{"compound": "IrCa4O6", "space_group": "No. 167", "system": "Sn_Ir defect, sublattice concentration 1/4", "method": "PBEsol", "net spin moment of the cell [μB]": 3, "largest spin moment on one atom [μB]": 0.526}
{"compound": "KSrBrI2", "space_group": "Cmcm", "system": "S substituting for Br, 16.7% S", "method": "r2SCAN+rVV10", "net spin moment of the cell [μB]": 1, "largest spin moment on one atom [μB]": 0.785}